Simulation summary

When a Ga atom (bonded to 4 O; 3.43 Å from the defect) at interstitial H (charge -1; as H on metal; nearest metals Ga at 1.5 Å, In at 3.0 Å, Ga at 3.2 Å, Ga at 3.4 Å and Ga at 3.5 Å) in low-density a-InGaZnO₄ (ρ = 4.75 g/cm³) is calculated with r2SCAN meta-GGA (remark: such values missed their lab check; a learned potential made the glass; usually not the lowest form at this charge), the ⁷¹Ga quadrupolar coupling constant C_Q is -15.8 MHz and the electric field gradient asymmetry parameter is 0.73.